First-principles data

Calculations on InBP2 (P-4m2) (+3% biaxial strain in the (001) plane, other dimensions held) with GW (G0W0 from PBE) yield a computed bandgap energy of 0.84 eV. With r²SCAN, we obtain for Pt3Se5Te3Zr (P3m1) a computed bandgap energy of 0.00 eV. Calculations on MoFeCo2P2 (P-62m) (+1% uniaxial strain along [0001]) with GGA-PBE yield a computed bandgap energy of 0.00 eV. Calculations on a sheet of GeSb2Te4 (both in-plane lattice constants changed by +0.75%) with HSE06@PBE yield a computed bandgap energy of 0.66 eV. With HSE06@PBE, we obtain for GeC (P63/mmc) a computed bandgap energy of 1.58 eV. Calculations on a sheet of Bi with DFT-LDA yield a computed bandgap energy of 0.78 eV. With DFT-LDA, we obtain for ordered CsNbI1.5Br1.5 (Amm2) ((001) biaxial strain, ε = +1%) a computed bandgap energy of 0.66 eV. With GFN1-xTB (tight binding), we obtain for a sheet of W2MoS3Se3 (+2.4% uniaxial strain in its plane, at right angles to a shortest lattice vector) a computed bandgap energy of 1.71 eV.